Computed values

With LDA on r²SCAN+rVV10 geometries, we obtain for a shorted MIM capacitor with a wurtzite Zn0.67Mg0.33O(0001) dielectric and Rh(111) electrodes (8 cation monolayers, chemically ordered with zigzag rows of the minor cation, single-domain state, abrupt contacts to fcc Rh strained onto the film) (remark: the same calculation in HSE06 missed its lab check; a band edge is near the Fermi level in r2SCAN+rVV10, so carriers may spill into the film) an electron SBH at the interface on the tail side of the polarization vector of -0.04 eV, an electron injection barrier at the electrode to which the polarization points of 0.51 eV, a Φp (P pointing away from the interface) of 1.70 eV and a hole Schottky barrier height with polarization pointing toward the interface of 1.14 eV.
With PBEsol, we obtain for the band of the bend of OH bonded to Si (mixed with the bend of CH bonded to two C and Hf; Si-O stretch of O bonded to Hf and Si; the higher in wavenumber of 2 such; one mode per cell) at the reacting site after the step O-H* + Hf(MeCp)2Me(OMe) → O-Hf(MeCp)2(OMe)* + CH4 on α-cristobalite SiO2(101) with 4.9 single silanols per nm² (1.6 nm² cell) (remark: such values missed their lab check in r2SCAN+rVV10; another conformer than in r2SCAN+rVV10; the product may have lower forms) a harmonic wavenumber of 1053 cm-1.
Calculations on a parallel bilayer of GaSe-type GaTe sliding from AbbA BccB to AbbA CaaC stacking (bottom-up stacking notation, uppercase anions) with r²SCAN+rVV10 (remark: not checked against measurements; the shear stress is rough) yield a maximum shear stress along the interlayer sliding path of 265 MPa.
With r²SCAN+rVV10, we obtain for a P4mm KNbO3(001) slab between two SrO-terminated SrNbO3(001) electrodes held at the same potential (17 cation planes thick, ending in NbO2, cubic perovskite SrNbO3 strained to fit the film, started as one domain, polarity named as it started, planes counted from the interface that the polarization points away from) (remark: not checked against measurements; the film split into two opposed domains, so its polarization and field are only means) a LDOS at EF (cation plane 7) of 0.48 per eV per cation, a LDOS at EF (cation plane 8) of 0.0080 per eV per cation, a LDOS at EF (cation plane 9) of 0.76 per eV per cation, a LDOS at EF (cation plane 10) of 0.011 per eV per cation, a LDOS at EF (cation plane 11) of 0.97 per eV per cation and a LDOS at EF (cation plane 12) of 0.012 per eV per cation.
With optB88-vdW//rev-vdW-DF2, we obtain for the reaction Ir(C2H4)2(Cp)* → Ir(C2H4)(Cp)* + C2H4* on Ir(211) precovered with 7.7 O per nm² (1.82 nm² cell) (remark: the same calculation in rev-vdW-DF2 missed its lab check on clean surfaces' barriers; the clean surface was searched harder than the layer; it binds differently on the clean surface; the clean surface's value is doubtful) a difference in gas-referenced transition-state energy between the covered and clean surfaces (covered − clean) of 3.01 eV.
With r2SCAN, we obtain for an In atom (bonded to 6 O; to 5 O without the defect; 3.40 Å from the defect) at an O vacancy (charge +2; the missing O was bonded to 4 Zn; nearest metals Zn at 1.5 Å, Zn at 1.9 Å, Zn at 2.8 Å, Zn at 2.9 Å and Zn at 3.0 Å) in non-crystalline In-Zn oxide of metal composition In:Zn = 1:3 (remark: not checked against measurements; a learned potential made the glass; includes a lasting rearrangement of the glass; without the cell's charged background, about 0.2 eV higher per unit of positive charge; with the core hole its sign may differ) an initial-state contribution to the In 1s binding energy shift from the average over In atoms in the defect-free film of -0.04 eV and an initial-state ΔBE(In 1s) vs. the same atom without the defect of -0.16 eV.
Calculations on a S–Li defect pair (SO–LiGa) in monoclinic gallium oxide (charge +2, on the Ga site with 6 O at 1.94 to 2.07 Å and the O site with 4 Ga at 1.87 to 2.07 Å, atom: O with 1 S at 1.60 Å and 1 Ga at 1.92 Å, 1.6 Å from the defect) with HSE06 ΔSCF on r²SCAN geometries (remark: such values missed their lab check) yield an O 1s binding energy shift with respect to the corresponding site in the pristine bulk of 2.60 eV and a ΔEB(O 1s) relative to the perfect-crystal O site average of 2.37 eV.
Calculations on Rh_i in amorphous GeSe (charge state +1, EF at midgap, averaged over the lowest-energy site of each cell) with r2SCAN (remark: not checked against measurements; a learned potential made the glass) yield a dissolution energy relative to bulk Rh of -0.88 eV and a solution energy relative to an isolated Rh atom of -6.29 eV.
With r2SCAN, we obtain for an H interstitial near the interface of fully strained Al0.5Ga0.5N on GaN(0001) (6.3 Å deep on the Al0.5Ga0.5N side of interface 1 with Ga-polar (0001) GaN, q = +1: 1 Ga + 1 N neighbours, q = -1: 1 Al + 2 Ga neighbours) (remark: one site in one model; its depth differs with its charge; the same calculation in HSE06 missed its lab check) a (+1/-1) charge transition level above the VBM of GaN of 2.28 eV.
With rev-vdW-DF2, we obtain for the band of the C-H stretch of CH3 bonded to N (the 2nd highest in wavenumber of 3 such; one mode per cell) at the reacting site after the step SiMe3* → SiMe2* + Me* (earlier: SiMe3(NMe2) dissociates at its bond to NMe2) on clean Ru(0001) (cell area 1.0 nm²) (remark: the product may have lower forms) an average length of the stretching bonds of 1.114 angstrom.
With PBEsol on r²SCAN geometries, we obtain for Ir_i in amorphous Ta3N5 (charge state +2, EF at midgap, averaged over the lowest-energy site of each cell) (remark: not checked against measurements; a learned potential made the glass; charge or spin leaves the guest in some cells) a dissolution energy relative to bulk Ir of -0.06 eV and a solution energy relative to an isolated Ir atom of -8.44 eV.
With ωB97M-V/SMD//B3LYP-D4, we obtain for TS2 for Ge–Si bond cleavage in Ge(SiH3)(OH)F-SiH3 (SiGe cluster model) by aqueous OH⁻ (3 further explicit waters, etchant at 1 mol/L, associative path; at this point: Ge-Si breaks) a WBI(Ge–Si_leaving) of 0.08, an intrinsic atomic orbital (IAO) charge on the Ge center of 1.35 e and an IAO charge q(Si) of the leaving atom of -0.29 e.
Calculations on the gas-phase electron-impact process SbCl3·thf + e⁻ → SbCl3 + thf⁺ + 2 e⁻ (thf: tetrahydrofuran) with ωB97M-V//ωB97X-D3(BJ) (remark: not checked against measurements) yield a thermochemical reaction threshold ΔE(0 K) of 9.70 eV.
With transition-state theory on r²SCAN+rVV10, we obtain for one Ar atom in glassy GeO2 (at one cell's bottleneck, in a ring of 7 Ge and 7 O atoms, centred 1.51 Å from the nearest atom of the undisturbed glass, closest contact Ar to O 2.69 Å) (remark: not checked against measurements; a learned potential made the glass; uncertain by an order of magnitude or more; a real film may be far more permeable) a log₁₀[P/(mol m⁻¹ s⁻¹ Pa⁻¹)] (that cell, dilute gas, 25 °C) of -41.3, a log₁₀[P/(mol m⁻¹ s⁻¹ Pa⁻¹)] (that cell, dilute gas, 200 °C) of -31.2 and a log₁₀[P/(mol m⁻¹ s⁻¹ Pa⁻¹)] (that cell, dilute gas, 400 °C) of -26.0.
Calculations on a Ga atom (bonded to 4 O; 2.74 Å from the defect) at an O vacancy holding one H (charge +1; as H on metal; the missing O was bonded to 2 In and 1 Ga; nearest metals In at 1.9 Å, In at 2.1 Å, Ga at 2.7 Å, Ga at 3.1 Å and Ga at 3.4 Å) in a-In–Ga–Zn–O with cation ratio In:Ga:Zn = 3:2:1 with r2SCAN (remark: not checked against measurements; a learned potential made the glass; without the cell's charged background, about 0.2 eV higher per unit of positive charge; with the core hole its sign may differ) yield an initial-state contribution to the Ga 1s binding energy shift from the average over Ga atoms in the defect-free film of 0.22 eV and an initial-state ΔBE(Ga 1s) vs. the same atom without the defect of 0.26 eV.
With LAK on r²SCAN geometries, we obtain for a Ga atom (bonded to 5 O at 1.81 to 2.24 Å) in a-In–Ga–Zn–O with cation ratio In:Ga:Zn = 2:1:3 (quenched, defect-free, sample ID 5) (remark: such values missed their lab check; a learned potential made the glass) a nuclear quadrupole coupling constant C_Q of ⁷¹Ga of -28.7 MHz.